Computed values

With HSE06+D3(BJ), we obtain for AsSe2 (space group R-3m, no. 166) a ΔEf of 0.02 eV atom⁻¹.
Calculations on C16H12O2Se9 (space group P-1) with HSE06+D3(BJ) (remark: doubtful: it includes the strain energy of another functional's geometry) yield a ΔEf of 0.12 eV atom⁻¹.
With DFT (r2SCAN), we obtain for ordered AuAl0.25Ga0.75Te2 (space group P1, no. 1) (remark: doubtful: it includes the strain energy of another functional's geometry) a ΔEf of -0.28 eV atom⁻¹.
Calculations on CaBi2S4 (space group I422) with MACE-MPA-0 (machine-learned potential) yield a ΔEf of -0.60 eV atom⁻¹.
With DFT (PBEsol), we obtain for PbFe2Mn4Si (space group P-4m2, no. 115) (remark: doubtful) a ΔEf of 0.04 eV atom⁻¹.
Calculations on TiZr4C4 (space group I4/m, no. 87) with PET-OMAD-S (machine-learned potential) yield a ΔEf of -0.86 eV atom⁻¹.
Calculations on Al2PtTi (space group P2_1/m, no. 11) with BEEF-vdW (remark: doubtful: it includes the strain energy of another functional's geometry) yield a ΔEf of -0.65 eV atom⁻¹.
With DFT (PBEsol), we obtain for ordered HgSnS0.5Te1.5 (space group Pmmm, no. 47) a ΔEf of -0.21 eV atom⁻¹.
With rSCAN, we obtain for Cu3Ti (space group Fm-3m, no. 225) (remark: doubtful: it includes the strain energy of another functional's geometry) a ΔEf of -0.06 eV atom⁻¹.
Calculations on Ga5Mn2Hf (space group I4/mmm, no. 139) (spins ferromagnetic) with BEEF-vdW (remark: doubtful: it includes the strain energy of another functional's geometry) yield a ΔEf of -0.25 eV atom⁻¹.
Calculations on InAsS2 (space group R-3m, no. 166) with DFT (r2SCAN) yield a ΔEf of -0.22 eV atom⁻¹.
Calculations on BaSrF2 (space group R-3m) with hybrid DFT (HSE06) (remark: doubtful: it includes the strain energy of another functional's geometry) yield a ΔEf of -2.99 eV atom⁻¹.
With N12, we obtain for AlTi2C (space group R3m, no. 160) (remark: doubtful: it includes the strain energy of another functional's geometry) a ΔEf of -0.70 eV atom⁻¹.
With DFT-LDA, we obtain for Cu3MoSe4 (space group P-43m, no. 215) (remark: doubtful: it includes the strain energy of another functional's geometry) a ΔEf of -0.21 eV atom⁻¹.
With hybrid DFT (HSE06), we obtain for Sn3Ni2Au (space group P6_3/mmc, no. 194) (remark: doubtful: it includes the strain energy of another functional's geometry) a ΔEf of -0.25 eV atom⁻¹.
Calculations on ScSbS2 (space group C2/c, no. 15) with PET-OMAD-S (machine-learned potential) yield a ΔEf of -1.20 eV atom⁻¹.
With DFT (r2SCAN), we obtain for RuAc2NaSe6 (space group Fm-3m, no. 225) (remark: not the ground state) a ΔEf of -1.16 eV atom⁻¹.
Calculations on Al2Cd2O4Se (space group P-3m1, no. 164) with MS-PBEl (remark: doubtful: it includes the strain energy of another functional's geometry) yield a ΔEf of -1.70 eV atom⁻¹.
With MACE-MPA-0 (machine-learned potential), we obtain for Li2Ga2S3Te (space group C2) a ΔEf of -0.91 eV atom⁻¹.
Calculations on CuLu3O6 (space group P-1, no. 2) with DFT (r2SCAN) yield a ΔEf of -3.08 eV atom⁻¹.
With DFT-LDA, we obtain for Co2BC3 (space group Fmmm, no. 69) (remark: doubtful: it includes the strain energy of another functional's geometry) a ΔEf of 0.26 eV atom⁻¹.
With DFT (PBEsol), we obtain for SnGe2STe2 (space group P-3m1, no. 164) a ΔEf of -0.17 eV atom⁻¹.
With mBEEF, we obtain for Al7P6Sb (space group R3m) (remark: doubtful: it includes the strain energy of another functional's geometry) a ΔEf of -0.66 eV atom⁻¹.
With DFT (PBEsol), we obtain for Hf2B3 (space group Cmcm, no. 63) a ΔEf of -0.97 eV atom⁻¹.